Crystal  Space group  Case  Functional  Remark  Result
ZnAlPS  R3m  -  r2SCAN meta-GGA  -  mean atomic volume 20.4 A^3/atom
Al2SbAs  I-42d  (110) surface  r²SCAN+rVV10  -  E_vac − E_VBM 5.35 eV
(010)-oriented Li3FeSi2O7 surface  P21  -  r2SCAN meta-GGA  may be polar  specific surface energy 0.83 J/m^2
Y2MnFeO6  P21/c  -  the RPA on the spins' coupling (on r²SCAN+U's orbitals)  -  E_AFM − EFM (RPA) -69 meV per magnetic atom
Mn2NbS6  C2/m  -  r2SCAN meta-GGA  -  ΔHf -0.88 eV/atom
Y12Co6Ge  Im-3  -  r2SCAN meta-GGA  -  elastic shear modulus 34 GPa; E 84 GPa
Mg5Se4S  I-4  (130) surface  r2SCAN meta-GGA  -  specific surface energy 0.67 J/m^2
Sr6BiAl(BO3)6  R-3  -  r2SCAN meta-GGA  -  net magnetization 0.00 μB per atom
Sr2LuRuO6 double perovskite  -  -  r2SCAN meta-GGA  -  net magnetization 0.00 μB per atom
LaPt6B2  P6/mmm  -  r2SCAN meta-GGA  -  theoretical density 14.54 g cm⁻³; formation energy ΔEcp relative to the most competing phases -74 meV per atom; cohesion energy 6.36 eV/atom; N(EF) 0.30 per eV per atom
V3Cr2  I4/mmm  (001) surface  r2SCAN meta-GGA  -  specific surface energy 2.45 J/m^2
Li2CuSb  F-43m  -  AFQMC on cohesion (with the RPA's size correction)  -  auxiliary-field QMC cohesive energy E_coh 2.966 eV/atom; fraction of the cohesive energy due to electron correlation 54 %